Calculated properties

1. rubidium gadolinium magnesium telluride RbGdMgTe3 [Cmcm, no. 63]: r2SCAN+rVV10 max. atomic-sphere spin moment m_s 7.03 μ_B, altermagnetic stabilisation energy, min E_other − min E_AM -1.0 meV per magnetic atom
2. Rh4Ir intermetallic [I4/m, no. 87]: DFT (r2SCAN) intraband plasma frequency 8.85 eV, rms band velocity at the Fermi level 5.89 ×10⁵ m/s, ρ·λ 3.95 ×10⁻¹⁶ Ω m², lowest free-carrier plasma energy 8.78 eV, Drude plasma energy (maximum over directions) 8.98 eV, ρλ along the most favorable axis 3.84 ×10⁻¹⁶ Ω m²
3. Ba2BeP2 [Ibam]: r2SCAN+rVV10 elastic stiffness constant C11 81.2 GPa, elastic stiffness constant C12 24.0 GPa, elastic stiffness constant C13 21.0 GPa, elastic stiffness constant C22 89.5 GPa, elastic stiffness constant C23 16.0 GPa, elastic stiffness constant C33 109 GPa
4. C6H13Cl2Fe2NO11 [Cc, no. 9]: r2SCAN+U+rVV10 hole band mass in a direction inclined at 2° to [001] 7.0 m₀, effective mass of holes in the b direction 39 m₀